DFT results

AlN (space group P42/mnm), interstitial H | r2SCAN with HSE06 band edges | transition level above valence band (+1/-1) 3.41 eV | transition level below conduction band (+1/-1) 1.80 eV
LiSbS2 (space group R-3, rhombohedral), (13-44) face, top layer 0.333333 Li (out of LiSbS2), then Li0.666667SbS2 (out of LiSbS2) and LiSbS2 | r2SCAN | surface energy 0.28 J/m²